Calculations on a (010)-oriented Sc5Se5S surface in C2/m, #12 with r2SCAN yield a work function φ of 3.38 eV. Calculations on the (010) surface of Sc2GaP in Cmcm with r2SCAN+rVV10 yield a work function φ of 3.99 eV. In the lab, Ag (Fm-3m) shows a work function of 4.74 eV. Calculations on a (20-21)-oriented 4H-Ag surface in P6_3/mmc, #194 with r2SCAN yield a work function φ of 4.31 eV. Calculations on a (01-12)-oriented Ga2MoTi3 surface in P-3m1, #164 with PBEsol yield a work function φ of 4.49 eV. Calculations on a (11-20)-oriented Zn5La surface in P6/mmm, #191 with r2SCAN yield a work function φ of 4.00 eV. Calculations on a (211)-oriented Cd4Pt2Sr surface in P4_2/mnm, #136 with r2SCAN+rVV10 yield a work function φ of 3.91 eV. With r2SCAN, we obtain for the (130) surface of Y4ZnS2 in Cmcm a work function φ of 3.11 eV. Calculations on a (110)-oriented PtSrSi surface in P2_13, #198 with r2SCAN yield a work function φ of 2.44 eV.